Simulation summary

beta-Si3N4 in P63/m, gold interstitial defect (Au_i), total magnetic moment 0 μB for q = +1 and 1 μB for q = 0 / HISS / mass-weighted displacement ΔQ between charge states +1 and 0 1.36 amu^½ Å / largest atom displacement on changing charge state, +1/0 0.17 Å
monoclinic HfO2 in P21/c, scandium atom occupying a hafnium lattice site (Sc_Hf), energetically preferred configuration in each charge state / r2SCAN meta-GGA (remark: not checked against measurements) / lowest principal value of the defect elastic dipole, q = -1, Fermi energy at the valence-band maximum (expansion positive) -1.0 eV / intermediate principal component of the defect elastic dipole in charge state -1, Fermi energy at the valence-band maximum, positive for a defect that expands the host -0.5 eV / most positive principal value of the elastic dipole tensor for charge state -1, Fermi level pinned at the VBM (positive for an expansive defect) 3.8 eV
gas-phase dissociation Ti(NH2)2(NMe2) → Ti(NH2)(NMe2) + NH2 / ωB97M-V//ωB97X-D3(BJ) (remark: not checked against measurements; a structure keeps a stray imaginary mode) / bond dissociation energy at 0 K 4.10 eV
amorphous Ta2O5 with 4.7 OH/nm², tricarbonyl(trimethylenemethane)ruthenium adsorbed on a full inhibitor layer of (dimethylamino)trimethylsilane (bound by SiMe3(NMe2) + H* → SiC3H9* + C2H7N; 3.9 per nm²), in-plane cell area 1.27 nm² / transition-state theory on HSE06-D3(BJ)//r2SCAN+rVV10 (remark: not checked against measurements; one patch of a glass that a learned potential made; the slab has a lower form; with estimated vibrations) / log10 of the rate coefficient for molecular desorption in s⁻¹ at 150 °C 12.1
(100) face of TiC with no adsorbed species, recoil ejection of C from the surface, outermost C atom with 5 C-Ti bonds to the surface, recoil along the outward surface normal, 0.75 nm² cell, 0 K / RPBE on r2SCAN geometries (remark: not checked against measurements) / unrelaxed binding energy of C (cost of removal as a neutral atom, all atoms fixed) 8.42 eV
second transition state in the aqueous cleavage of the Si-Si bond of Si(OH)3-SiH3 (a cluster model of silicon) by NH2O⁻, 3 further explicit waters, etchant at 1 mol/L, associative path; at this point: Si-Si breaks / ωB97M-V/SMD//B3LYP-D4 / WBI(Si–Si_leaving) 0.33 / IAO atomic charge at the Si centre 1.79 e / IAO atomic charge on the departing Si atom -0.21 e
wz-GaN:Mg,Ti with 25% Mg and 25% Ti as percentages of all cation sites, zero stress, one Ga24Mg12Ti12N48 special quasirandom structure (SQS) / DFT (PBEsol) (remark: not checked against measurements) / v_L along c at constant D 7.28 km s⁻¹
the aqueous cleavage of the Sn-O bond of Sn(CH3)(OH)2-OSn(OH)2CH3 (a cluster model of a tin-oxo resist) by Cl⁻, 3 further explicit waters, etchant at 1 mol/L, a path on which the metal first binds the new group / LC-ωPBE-D3(BJ)/SMD//B3LYP-D4 (remark: this method missed its lab check; in ωB97M-V/SMD it lies below a neighboring minimum, so is no barrier from that side; includes the metal's uptake of water; the metal may hold too few waters; forms with a further bridge, which can be much lower, were left out) / Gibbs free energy of the first transition state (Sn-Cl bond formation) relative to the separated reactants at 25 °C 9.7 kJ mol⁻¹
clean (2 × 1) Si(001) surface, band of the rock of SiH3 bonded to Ge (2 modes per cell) at the reacting site after the step SiH4(g) → SiH3* + H* (at neighbouring atoms of two dimers in one row (bare Ge and bare Ge)), 2.4 nm² per periodic cell / DFT (PBEsol) (remark: not checked against measurements; the product may have lower forms; rough, from few k-points) / infrared band strength per cell, summed over the two in-plane axes 33 km/mol
Si0.5Ge0.5(100)-(2×1), with one H on each dimer atom, after replacing 1.6 H per nm² by F, reaction H(surface) + HF(g) → F(surface) + H2(g), 1.23 nm² cell / HSE06//r2SCAN+rVV10 (remark: r2SCAN+rVV10 missed its lab check on metals; one random arrangement of the alloy) / mean differential reaction energy over the range from zero to this coverage -0.85 eV / average ΔE of reaction over the coverage range from 0.8 per nm² to the present coverage -0.86 eV
monoclinic ZrO2 in P21/c, interstitial Zn, with the pure elements as reservoirs / r2SCAN with HSE06 band edges (remark: a lower state may be missing; not checked against measurements) / formation energy for E_F in the middle of the band gap 1.37 eV / most stable charge state with the Fermi level at midgap 2 e
ligand exchange reaction [Ga(H2O)6]³⁺ + C3H6NO2⁻ → [Ga(C3H7NO2)(OH)(H2O)4]²⁺ + H2O in water, ligand, in any protonation state: β-alaninate / LC-ωPBE-D3(BJ)/SMD//B3LYP-D4 with no outer waters (remark: the same calculation in ωB97M-V/SMD missed its lab check; the method's mean absolute error on like measurements is 8.8 log units) / binding constant expressed as log10 K at 25 °C 23.2
interstitial O in amorphous In-Ga-Zn oxide (In:Ga:Zn = 5:1:6), at a site where it rests at charge 0 as a peroxide ion, with O bonded to Zn at 2.04 Å, In at 2.22 Å, and O bonded to In at 2.36 Å, In at 2.44 Å, In at 2.47 Å / HISS (remark: a learned potential made the glass; not checked against measurements, and a related check on crystals missed; one site in one model; includes a lasting rearrangement of the glass) / transition level (0/2-) below E_c 1.17 eV / transition level (0/2-) above E_v 1.94 eV
Ir in Fm-3m, free-standing 1.78 nm thick (111) film, 8 atomic layers / PBEsol on rescaled r2SCAN geometries (remark: not checked against measurements) / excess energy with respect to bulk at 0 K 0.264 eV/atom / excess energy normalized by the nominal surface area at 0 K 2.66 J/m2
gaseous RuI2(CO)4, name: tetracarbonyldiiodoruthenium / ωB97X-D3(BJ) / largest C–Ru–I bond angle 177 deg / I–Ru–I angle 92 deg
scission of CH3NCH* into CH3NC* and H* on Si-terminated MnP-type RhSi(011) (cell axes ordered b < a < c) / optB88-vdW//rev-vdW-DF2 (remark: the same calculation in rev-vdW-DF2 missed its lab check) / E_a from the adsorbed reactant 1.21 eV
InGaZnO4 in a low-density amorphous state at 5.24 g/cm³, O atom (bonded to 1 In and 2 Ga; 2.55 Å from the defect) at an O vacancy holding one H (charge -1; as H on metal; the missing O was bonded to 1 In, 1 Ga and 1 Zn; nearest metals Zn at 1.5 Å, Ga at 1.9 Å, In at 2.2 Å, Zn at 2.7 Å and In at 3.1 Å) / LAK on r2SCAN geometries (remark: such values missed their lab check; a learned potential made the glass; metals trap two of the electrons, and in HSE06 such forms are almost never as stable as charge +1) / C_Q(¹⁷O) 5.19 MHz
gas-phase DEA channel Hf(SiCl3)Cl3 + e⁻ → HfCl3 + SiCl3⁻ / B2GP-PLYP-D3(BJ)//ωB97X-D3(BJ) (remark: not checked against measurements) / 0 K thermochemical limit for the reaction 0.03 eV
reaction Co(Me-amd)2(g) → Co(s) + 2 CH3NCNCH3(g) + C2H4(g) + H2(g), Me-amd: N,N'-dimethylacetamidinate / r2SCAN+rVV10//rev-vdW-DF2 (remark: this method missed its lab check, putting depositions too far uphill) / E_elec(products) − E_elec(reactants) 2.77 eV / Gibbs reaction energy at 200 °C, all gases at 1 bar each 0.32 eV / Gibbs reaction energy at 300 °C, all gases at 1 bar each -0.12 eV / Gibbs reaction energy at 400 °C, all gases at 1 bar each -0.56 eV
4H-SiC, nickel atom occupying a silicon lattice site (Ni_Si), energetically preferred configuration in each charge state / HSE06 hybrid DFT (remark: not checked against measurements) / Ω_rel at q = 0 1.9 Å3 / biaxial strain coefficient of the formation energy, (001) plane, tensile strain positive, charge state q = 0 -13 meV/% / lowest slope of formation energy vs. tensile strain among defect orientations, uniaxial stress along [100], charge 0 -51 meV/% / rate of change of the formation energy with uniaxial-stress tensile strain along [100], q = 0, highest value over orientations 17 meV/%
aluminum-doped TiO2 anatase (4 Al in place of titanium and 2 vacant oxygen sites in 12 formula units), single stress-free SQS cell, P1, axes as in undistorted anatase, a ≤ b / DFT (PBEsol) (remark: not checked against measurements; an anion lies between two sites, so this means little; includes local shifts around the defects) / mean polar displacement Δ_Ti along a 0.001 Å / mean polar off-centring of titanium along the b axis 0.142 Å / average polar displacement of Ti along c 0.104 Å / ionic polarization P_ion (nominal charges) 23.8 μC cm⁻²
α-quartz SiO2 in P3221, sulfur-oxygen pair (S_O–O_i), charge +1, C1 symmetry, local vibrational mode: the only one, mainly a stretch of S-O, in a phonon gap / PBEsol at r2SCAN's lattice (remark: its lab check passed, but had no case like this) / ν_harm 946 cm^-1
AuAl in P21/m, Al on Au's site paired with interstitial Au, minimum-energy arrangement from the configurations searched, β (deg) = 92 / r2SCAN meta-GGA / relaxation volume in a 96-site supercell 22.1 Å3 / QTAIM charge of the Al antisite atom 1.65 e / Bader net charge of the gold interstitial -1.97 e
Mn solute at the (10-11)[1-210] symmetrical tilt grain boundary in hcp Ru, X_Ru substitutional at the GB, distance to GB plane 2.3 Å, one X atom per 0.66 nm² / r2SCAN meta-GGA (remark: this method missed its lab check) / solute segregation energy, referenced to a substitutional site in bulk Ru (negative values favour segregation) -0.07 eV